At the HSE06 hybrid DFT level, an Al dopant on a La site neighboring an Y dopant on a La site in hexagonal La2O3 (charge +1, spin 1/2, about C1 symmetry, nucleus: Y with 7 O at 2.25 to 2.61 Å, part of the defect, 2.47 Å from the atom with the most spin) (remark: a lower, rearranged state exists; the isotropic part lacks core polarization) shows an isotropic ⁸⁹Y hyperfine coupling a of 6.94 MHz and an axial ⁸⁹Y hyperfine coupling b (A∥ = a + 2b) of 0.18 MHz.

According to r2SCAN meta-GGA, AlAs in F-43m (under equibiaxial tensile strain in the (110) plane, relaxed along the normal) has a distance between the Al-As neighbours that the load stretches most (at 22% biaxial strain) of 3.058 Å.

At the ωB97M-V//r²SCAN+rVV10 level, the reaction N2H4(g) → NH2* + NH2* (dissociative adsorption; NH2 goes to the Ga atom and NH2 to the N atom) at two bonded surface atoms (bare Ga and bare N) on clean GaN(10-10) (1.32 nm² cell) (remark: not checked against measurements) shows an adsorption energy before reaction (negative if bound) of -2.11 eV and a reaction energy (from the separated reactants to the product) of -2.02 eV.

According to HSE06 hybrid DFT, an O vacancy near the interface of nitrided SiO2 on 4H-SiC(11-20) (at a depth of 5.3 Å in amorphous SiO2 from interface 1, 2-fold coordinated by Si) (remark: one site in one model) has a net spin moment (charge state +1) of 1 μB, a shortest distance across the vacancy, Si-Si (charge state +1) of 4.08 Å and a largest Hirshfeld spin of one atom, on Si (charge state +1) of 0.71 μB.

At the r2SCAN meta-GGA level, an O atom (bonded to 2 In and 1 Ga; 3.97 Å from the defect) at an O vacancy with one H 2.3 Å away (charge -1; as H on metal; the missing O was bonded to 3 In and 1 Ga; the metals nearest to the vacant site are Ga at 1.8 Å, In at 2.1 Å, In at 2.3 Å, In at 2.7 Å and Zn at 3.0 Å) in amorphous InGaZnO_x (In/Ga/Zn molar ratio 3/1/2) (remark: such values missed their lab check; a learned potential made the glass; the structure isn't a minimum in HSE06; it may ionize in a larger cell; metals trap two of the electrons, and in HSE06 such forms are almost never as stable as charge +1) shows a quadrupole coupling C_Q of ¹⁷O of 4.84 MHz and a field-gradient asymmetry η of 0.12.

According to r²SCAN+rVV10//rev-vdW-DF2, Si2Cl6 adsorbed on the Co/Si-terminated (100) surface of CoSi at an acetylacetonate precoverage of 2.6 nm⁻² (1.56 nm² cell, acac: acetylacetonate) (remark: the slab's lower magnetic state isn't used; a rough estimate, and no saddle) has an energy to press the molecule through the layer, relative to the gas of 1.61 eV.

According to r2SCAN meta-GGA, an O-site vacancy in alpha-BeO (spin state with total moment 0 μB for defect charge 0 and 1 μB for defect charge -1) (remark: one charge is never the lowest (negative U); such values missed their lab check) has a relaxation energy (charge 0, from the geometry of charge -1) of 1.63 eV, a Huang Rhys factor (charge 0, from the geometry of charge -1) of 19, an effective phonon energy (charge 0, along the 0/-1 configuration coordinate) of 77 meV, an effective phonon energy (charge -1, along the 0/-1 configuration coordinate) of 75 meV and an emission width at 0 K (hole capture at charge -1) of 0.90 eV.

According to r²SCAN with a full core hole, an O atom (neighbours Ga at 1.83 Å (which has 4 O), Ga at 2.01 Å (5 O), In at 2.24 Å (5 O); 3.27 Å from the defect) at an O vacancy (charge 0; the missing O was bonded to 2 In and 2 Ga; nearest metals In at 2.0 Å, In at 2.0 Å, Ga at 2.1 Å, Ga at 2.5 Å and Ga at 3.1 Å) in amorphous In-Ga oxide (In:Ga = 1:5) (1 eV broadening, energy scale calibrated to ZnO's measured peak) (remark: not checked against measurements; a learned potential made the glass) has a peak cross-section of the O K-edge absorption (1st of 2 peaks) of 1.24 Mb and a peak cross-section of the O K-edge absorption (2nd of 2 peaks) of 0.68 Mb.